Task: estimate the HISS result for C on Si's site next to F on C's site in 4H-SiC (P63mc) (on the hexagonal site of Si and the quasi-cubic site of C, net spin 1 μB at charge +2 and 0 μB at charge +1) (remark: may be a broken-symmetry spin state).
Answer: mass-weighted displacement ΔQ between charge states +2 and +1 3.52 amu^½ Å and largest atomic displacement between the +2 and +1 charge states 0.71 Å